methylated amorphous SiO2 (a model of SiOCH), with 2.8 Si-CH3 and 1.4 OH per nm², carrying the product of O-H* + Ru(C6H6)(chd) → O-Ru(C6H6)(chd·H)*, H2 adsorbed, 1.45 nm² of surface per supercell / r2SCAN+rVV10 (remark: one patch of a glass that a learned potential made; the slab may have a lower form) / adsorption-induced change in cell dipole moment, positive with the positive end outward -0.01 e Å / zero-point energy (ZPE) contribution to the adsorption energy 0.05 eV / harmonic adsorption entropy at 250 °C and 1 bar -74 J/(mol K)
pristine Pt(111), MoF6 adsorbed, 1.07 nm² of surface per supercell / r2SCAN+rVV10 (remark: a structure isn't fully relaxed) / adsorption-induced change in cell dipole moment, positive with the positive end outward -0.30 e Å / ΔΦ 0.52 eV / zero-point energy (ZPE) contribution to the adsorption energy -0.01 eV / harmonic adsorption entropy at 250 °C and 1 bar -134 J/(mol K)